DFT results

A neutral Al antisite on the In site (Al_In) in rhombohedral Al₂GaInO₆ in #146 (40-atom cell) was studied in PBEsol, where its mean outward NN displacement Δr around the defect equals -0.162 angstrom and its maximum host-atom displacement equals 0.234 angstrom. Within PBEsol, a neutral Pd vacancy (V_Pd) in tetragonal Ga₅Pd in #140 (24-atom cell) is found to have a mean outward NN displacement Δr around the defect of -0.105 angstrom and a maximum host-atom displacement of 0.146 angstrom. A neutral Ge vacancy in GeSi7 in R3m (32-atom cell) was studied in LDA, where its mean outward NN displacement Δr around the defect equals -0.197 angstrom and its maximum host-atom displacement equals 0.279 angstrom. A neutral Al vacancy (V_Al) (site 1 of 2) in monoclinic Al₂AsIn₃P₄ in #8 (30-atom cell) was studied in LDA, where its mean outward NN displacement Δr around the defect equals -0.527 angstrom and its maximum host-atom displacement equals 1.984 angstrom. Within PBE, a neutral N vacancy (V_N) (next to 6 W) in hexagonal Mo₂N₅TaW₂ in #187 (40-atom cell) is found to have a mean outward NN displacement Δr around the defect of -0.038 angstrom and a maximum host-atom displacement of 0.070 angstrom. Within rev-vdW-DF2, a neutral P vacancy (V_P) in monoclinic NiPS₃ in #12 (30-atom cell) is found to have a mean outward NN displacement Δr around the defect of -0.399 angstrom and a maximum host-atom displacement of 1.056 angstrom. Within PBE, a neutral N vacancy (V_N) (site 1 of 4) in rhombohedral Al₂GaN₃ in #146 (48-atom cell) is found to have a mean outward NN displacement Δr around the defect of 0.001 angstrom and a maximum host-atom displacement of 0.012 angstrom. A neutral K vacancy (V_K) (site 2 of 2) in monoclinic K₂O₄W in #12 (28-atom cell) was studied in r²SCAN, where its mean outward NN displacement Δr around the defect equals 0.085 angstrom and its maximum host-atom displacement equals 0.265 angstrom. Within PBE, a neutral Ir antisite on the Au site (Ir_Au) in orthorhombic Ag₂AuIr in #25 (32-atom cell) is found to have a mean outward NN displacement Δr around the defect of -0.038 angstrom and a maximum host-atom displacement of 0.090 angstrom. A neutral Al antisite on the Au site (Al_Au) in tetragonal Al₄AuCu in #97 (24-atom cell) was studied in PBEsol, where its mean outward NN displacement Δr around the defect equals -0.004 angstrom and its maximum host-atom displacement equals 0.102 angstrom. A neutral O vacancy (3-fold site) in InCu7O4 in P2/m (24-atom cell) was studied in PBEsol, where its mean outward NN displacement Δr around the defect equals -0.208 angstrom and its maximum host-atom displacement equals 0.550 angstrom. Within PBEsol, a neutral O vacancy (V_O) (site 6 of 6) in monoclinic NbO₅Ta in #10 (28-atom cell) is found to have a mean outward NN displacement Δr around the defect of 0.456 angstrom and a maximum host-atom displacement of 0.467 angstrom. Within PBE, a neutral Mg vacancy (site 1 of 2) in Mg2Ag3In3 in P-6m2 (24-atom cell) is found to have a mean outward NN displacement Δr around the defect of -0.027 angstrom and a maximum host-atom displacement of 0.325 angstrom. A neutral Ga vacancy (V_Ga) in orthorhombic Ga₂Se₄Sr in #66 (28-atom cell) was studied in r²SCAN, where its mean outward NN displacement Δr around the defect equals -0.170 angstrom and its maximum host-atom displacement equals 0.836 angstrom. A neutral Sb antisite on the Al site (Sb_Al) (site 2 of 4) in monoclinic Al₆As₃P₂Sb in #8 (36-atom cell) was studied in PBEsol, where its mean outward NN displacement Δr around the defect equals 0.178 angstrom and its maximum host-atom displacement equals 0.350 angstrom. A neutral Sn antisite on the Se site (Sn_Se) in rhombohedral CdSeSnTe in #160 (28-atom cell) was studied in PBE, where its mean outward NN displacement Δr around the defect equals 0.045 angstrom and its maximum host-atom displacement equals 0.140 angstrom.